Relaxed structures from a DFT study of the reaction Si3H8* → SiH3SiH2SiH2* + H* on Si-terminated tetragonal WSi2(112) precovered with 14.5 F per nm²

They can include metastable forms and reference structures, such as a clean host or a free molecule. Learned potentials proposed many of the starting structures, and made any amorphous part.

A slab (F18Si60W24), relaxed in rev-vdW-DF2 with the first 48 atoms held:
102
Lattice="12.8777 0 0 -3.2607 9.6582 0 0 0 27.5" pbc="T T F"
Si 3.079 3.092 6
Si 9.518 3.092 6
Si -0.154 6.311 6
Si 6.285 6.311 6
Si 3.051 9.531 6
Si 9.49 9.531 6
Si 5.51 2.3 6.67
Si 11.949 2.3 6.67
Si 2.276 5.519 6.67
Si 8.715 5.519 6.67
Si -0.957 8.739 6.67
Si 5.482 8.739 6.67
W 1.479 1.485 7.322
W 7.918 1.485 7.322
W 4.685 4.705 7.322
W 11.124 4.705 7.322
W 1.451 7.924 7.322
W 7.89 7.924 7.322
Si 3.887 0.671 7.973
Si 10.326 0.671 7.973
Si 0.654 3.89 7.973
Si 7.093 3.89 7.973
Si 3.86 7.109 7.973
Si 10.299 7.109 7.973
Si 3.085 3.098 8.643
Si 9.524 3.098 8.643
Si -0.148 6.317 8.643
Si 6.29 6.317 8.643
Si 3.057 9.537 8.643
Si 9.496 9.537 8.643
W 5.493 2.283 9.294
W 11.932 2.283 9.294
W 2.26 5.503 9.294
W 8.699 5.503 9.294
W -0.973 8.722 9.294
W 5.465 8.722 9.294
Si 1.462 1.468 9.946
Si 7.901 1.468 9.946
Si 4.668 4.688 9.946
Si 11.107 4.688 9.946
Si 1.435 7.907 9.946
Si 7.874 7.907 9.946
Si 3.893 0.676 10.616
Si 10.332 0.676 10.616
Si 0.66 3.896 10.616
Si 7.099 3.896 10.616
Si 3.866 7.115 10.616
Si 10.304 7.115 10.616
W 3.061 3.075 11.244
W 9.497 3.071 11.249
W 3.042 9.506 11.235
W -0.144 6.308 11.284
W 6.267 6.297 11.252
W 9.473 9.531 11.27
Si 5.463 2.27 11.897
Si -0.993 8.739 11.866
Si 2.273 5.481 12.022
Si 8.659 5.477 12.036
Si 5.462 8.655 12.036
Si 11.886 2.269 12.054
Si 7.867 1.408 12.504
Si 4.633 4.671 12.528
Si 11.087 4.669 12.498
Si 7.869 7.94 12.522
Si 1.491 1.502 12.587
Si 1.486 7.91 12.59
W 3.874 0.625 13.116
W 0.711 3.932 13.225
W 7.072 3.89 13.228
W 10.355 7.202 13.165
W 10.306 0.737 13.266
W 3.928 7.121 13.277
Si -0.451 6.074 13.833
Si 2.891 9.506 13.8
Si 2.895 2.775 14.23
Si 9.06 9.139 14.181
Si -0.992 8.888 14.429
Si 8.584 2.376 14.473
Si 5.312 2.503 14.511
Si 5.614 5.591 14.489
F -0.053 2.717 15.044
Si 8.148 5.203 15.038
F 9.549 6.129 15.005
Si 11.246 2.161 15.132
F 6.129 9.269 15.142
Si 1.591 5.157 15.206
F 2.857 6.224 15.186
F 10.606 3.675 15.319
F 7.165 6.61 15.279
Si 4.774 8.333 15.424
F 0.462 6.522 15.472
F 2.519 2.316 15.761
F 9.054 8.99 15.796
F 5.14 5.074 15.947
F 8.41 2.011 16.026
F -1.016 8.831 16.032
F 5.45 2.218 16.086
F 3.733 9.349 16.156
F 8.233 4.72 16.548
F 11.209 1.619 16.622
F 1.581 4.655 16.705
F 5.232 7.537 16.727
